Computed values

Formula	Case	Functional	Remark	Segregation energy from a substitutional site in bulk Mo (negative if bound) (most stable site) [eV]
Mo (bcc) grain boundary (Σ3, twist, (110) plane) with Re solute	one segregated atom for every 0.84 nm² of boundary	PBEsol	the same calculation in r2SCAN missed its lab check	-0.15